compound  system  theory  remark  anharmonic wavenumber (Morse estimate) [cm-1]
β-Si₃N₄(0001) with NH₂ and NH coverages of 6.0 and 6.0 nm⁻²  band of the antisymmetric N-H stretch of weakly hydrogen-bonded NH2 bonded to Si (2 modes per cell) at the reacting site after the step N-H* + Si(nPr)Cl3 → N-Si(nPr)Cl2* + HCl, 1.5 nm² per periodic cell  r²SCAN+rVV10  such values missed their lab check in r2SCAN+rVV10; the product may have lower forms; rough for a hydrogen-bonded group  3444
GaN(0001) with Ga on-top site coverages θ(NH₂) = 0.75 and θ(NH₃) = 0.25  band of the N-H stretch of hydrogen-bonded NH3 bonded to Ga (the 3rd highest in wavenumber of 3 such; 3 modes per cell), 1.0 nm² per periodic cell  r²SCAN+rVV10  the slab has an unscreened polarization field; rough for a hydrogen-bonded group  2792
α-cristobalite SiO₂(101) surface with 4.9 single silanol groups per nm²  band of the O-H stretch of weakly hydrogen-bonded OH bonded to Si (the higher in wavenumber of 2 such; 2 modes per cell) at the reacting site before the step O-HfCl3* + N2H4 → O-HfCl2(NHNH2)* + HCl (earlier: HfCl4 binds at O-H and loses Cl as HCl), 1.6 nm² per periodic cell  r²SCAN+rVV10  such values missed their lab check in r2SCAN+rVV10; rough for a hydrogen-bonded group  3589
hydroxylated α-Al₂O₃(0001) surface with 15.3 bridging OH groups per nm²  band of the O-H stretch of hydrogen-bonded OH bonded to two Al and Hf (the higher in wavenumber of 2 such; one mode per cell) at the reacting site after the step O-HfCl3* + H2O → O-HfCl2(OH)* + HCl (earlier: HfCl4 binds at O-H and loses Cl as HCl), 1.4 nm² per periodic cell  r²SCAN+rVV10  such values missed their lab check in r2SCAN+rVV10; the product may have lower forms; rough for a hydrogen-bonded group  3209
AlN(101̄0) surface with each top-layer Al capped by one NH₂ and each top-layer N by one H  band of the antisymmetric N-H stretch of hydrogen-bonded NH2 bonded to Al (one mode per cell) at the reacting site after the step N-H* + Hf(NMe2)4 → N-Hf(NMe2)3* + HNMe2, 0.9 nm² per periodic cell  r²SCAN+rVV10  noisy force constants; the product may have lower forms; rough for a hydrogen-bonded group  3384